{"formula": "K2AgFeF6", "sg": "Fm-3m", "case": "uniaxially strained by +2% along [111], zero transverse strain", "xc": "GGA-PBE", "remark": "not the ground state", "net spin moment [μB per atom]": 0.50}
{"formula": "post-spinel CaV2O4", "xc": "r2SCAN meta-GGA", "net spin moment [μB per atom]": 0.00}
{"formula": "YMnGe2O7", "sg": "Cmme", "xc": "r2SCAN meta-GGA", "net spin moment [μB per atom]": 0.00}
{"formula": "Ni", "sg": "Fm-3m", "xc": "DFT-LDA", "net spin moment [μB per atom]": 0.57, "lab value": "saturation moment per atom = 0.6 μB (bulk value)"}
{"formula": "GdLuO3", "sg": "P3m1", "case": "keeping the LaLuO3 lattice", "xc": "r2SCAN meta-GGA", "net spin moment [μB per atom]": 1.40}
{"formula": "YTi4Cu3O12", "sg": "Im-3", "case": "uniaxially strained by +1.6% along [111]", "xc": "GGA-PBEsol", "net spin moment [μB per atom]": 0.10}
{"formula": "MnFeC2O6", "sg": "R-3", "xc": "GGA-PBEsol", "net spin moment [μB per atom]": 0.10}
{"formula": "NiAgCu2", "sg": "P-3m1", "xc": "WC", "remark": "doubtful", "net spin moment [μB per atom]": 0.05}
{"formula": "Co4InGe3", "sg": "R3", "xc": "GGA-PBEsol", "net spin moment [μB per atom]": 0.13}
{"formula": "MgCrO2", "sg": "R-3m", "xc": "HSE03", "remark": "not the ground state", "net spin moment [μB per atom]": 0.50}
{"formula": "cubic perovskite RbFeF3", "xc": "GGA-PBE", "remark": "not the ground state", "net spin moment [μB per atom]": 0.00, "lab value": "RbFeF3 (phase not stated): saturation moment per atom = 0.103 μB (1.46 K, weak spontaneous moment)"}
{"formula": "SbCoO2S", "sg": "Pmm2", "case": "at a pressure of 4.5 GPa", "xc": "rev-vdW-DF2", "net spin moment [μB per atom]": 0.00}
{"formula": "Sr4RuIrO8", "sg": "C2/m", "case": "ε_biax = -2% in the (010) plane", "xc": "GGA-PBEsol", "remark": "doubtful", "net spin moment [μB per atom]": 0.05}
{"formula": "VNb2TaO8", "sg": "P2/m", "xc": "GGA-PBEsol", "net spin moment [μB per atom]": 0.20}
{"formula": "CoCu", "sg": "R-3m", "xc": "TPSS", "net spin moment [μB per atom]": 0.80}
{"formula": "Pb2ZrRuO6", "sg": "C2/m", "xc": "LDA (VWN)", "net spin moment [μB per atom]": 0.20}
{"formula": "RuRhNi", "sg": "P3m1", "xc": "GGA-PBE", "remark": "doubtful", "net spin moment [μB per atom]": 0.11}
{"formula": "CuMnNiF6", "sg": "P4_2nm", "xc": "PBE+U", "net spin moment [μB per atom]": 0.00}
{"formula": "Fe3Ni2Co3Ga2", "sg": "P4mm", "xc": "GGA-PBE", "net spin moment [μB per atom]": 1.32}
{"formula": "MnRuCo2Pb2", "sg": "P-3m1", "case": "+1.5% uniaxial strain along [1-100], other dimensions held", "xc": "GGA-PBE", "net spin moment [μB per atom]": 0.94}
{"formula": "MnHg2S3", "sg": "I-4m2", "case": "ε_biax = +1% in the (100) plane", "xc": "GGA-PBE", "net spin moment [μB per atom]": 0.00}
{"formula": "CuMn7C2", "sg": "P4/mmm", "xc": "r2SCAN meta-GGA", "net spin moment [μB per atom]": 1.88}
{"formula": "Bi2RuFeO6", "sg": "P4/mmm", "case": "at 8 GPa", "xc": "HSEsol", "net spin moment [μB per atom]": 0.62}
{"formula": "As2CoAlO6", "sg": "Pmm2", "xc": "r²SCAN+rVV10", "net spin moment [μB per atom]": 0.40}
{"formula": "Cs4CdNi3F12", "sg": "R-3m", "case": "+2.4% biaxial strain in the (0001) plane", "xc": "GGA-PBEsol", "net spin moment [μB per atom]": 0.30}
{"formula": "Sb2TiFeO6", "sg": "Pmm2", "xc": "GGA-PBEsol", "remark": "not the ground state", "net spin moment [μB per atom]": 0.40}
{"formula": "EuGeP2", "sg": "P3m1", "xc": "r2SCAN meta-GGA", "net spin moment [μB per atom]": 1.70}
{"formula": "MnCuTe2", "sg": "P-3m1", "case": "on the lattice of MnFeTe2", "xc": "GGA-PBE", "net spin moment [μB per atom]": 0.81}
{"formula": "Zr2FeSe2S2", "sg": "Cm", "xc": "GGA-PBEsol", "net spin moment [μB per atom]": 0.29}
{"formula": "Fe3C", "sg": "Pnma", "case": "ε_biax = -0.8% in the (001) plane", "xc": "GGA-PBEsol", "net spin moment [μB per atom]": 1.23, "lab value": "unstrained Fe3C (cementite, Pnma): saturation moment per atom = 1.2 μB (291 K, average per Fe atom at 18 C)"}
{"formula": "tolbachite (CuCl2)", "sg": "C2/m", "xc": "rev-vdW-DF2", "net spin moment [μB per atom]": 0.31}
{"formula": "CuGaO2", "sg": "P3m1", "case": "ε_biax = +1% in the (0001) plane", "xc": "DFT-LDA", "net spin moment [μB per atom]": 0.00}